Calculated properties

According to r²SCAN+rVV10, Bi<sub>2</sub>SrO<sub>4</sub> [Pbam] has a density of 6.74 g/cc, a decomposition energy ΔE<sub>d</sub> (compound minus competing phases) of 112 meV per atom and a crystal binding energy relative to isolated atoms of 4.43 eV/atom. Experimentally, Bi2SrO4 (C2/m) has a density of 7.392 g/cm³ (from XRD lattice parameters).